Calculated properties

When HfIr2Ti (P4/mmm) (1 + 1 superlattice) is calculated with r²SCAN, the ΔE_f is -0.97 eV per atom.
We ran WC on Sr2FeCuO4 (Amm2) (1 + 1 superlattice) (remark: doubtful: it includes the strain energy of another functional's geometry) and found that its ΔE_f is -2.03 eV per atom.
We ran LDA on Fe3Ge (Pm-3n) and found that its ΔE_f is -0.12 eV per atom.
We ran LDA on Cu3NiPt4 (P4/mmm) and found that its ΔE_f is -0.10 eV per atom.
When Ni3Ti2 (I4/mmm) is calculated with MACE-MPA-0 (machine-learned potential), the ΔE_f is -0.39 eV per atom.
We ran GGA-PBEsol on GeSSnTe (R3m) and found that its ΔE_f is -0.26 eV per atom.
When BrSbSr2 (R-3m) is calculated with PET-OMat-S (machine-learned potential), the ΔE_f is -1.50 eV per atom.
When Al2Cu2Rh (P4/n) (2 + 2 superlattice) is calculated with MACE-MPA-0 (machine-learned potential), the ΔE_f is -0.41 eV per atom.